First-principles data

crystal	symmetry	theory	largest spin moment on one atom [μB]
BaCr₂P₂O₁₀	Fddd	PBE+U	2.600